DFT results

Crystal; Space group; Theory; Remark; Energy of mixing from Sr3TaN3 and Ba3TaN3 in the Cmcm structure [meV/atom]
Ba3Sr3Ta2N6; Pm; BLYP; doubtful: it includes the strain energy of another functional's geometry; 12.98